{"formula": "Mg3CdO4", "sg": "Imm2, #44", "xc": "r²SCAN", "calculated direct band gap [eV]": 2.610}
{"formula": "Sr2CaSbBr2Cl", "sg": "P4/mmm", "xc": "HSE06", "remark": "without LO-TO splitting", "highest optical phonon frequency at Γ [cm⁻¹]": 192}
{"formula": "NaAg2InCl6", "sg": "R3, #146", "xc": "HSE06", "min. optical phonon freq. at Γ (imag. as negative) [cm⁻¹]": 32.88}
{"formula": "LiYRhSb", "sg": "F-43m, #216", "xc": "PET-MAD-S 1.6 (machine-learned potential)", "K_0 [GPa]": 96}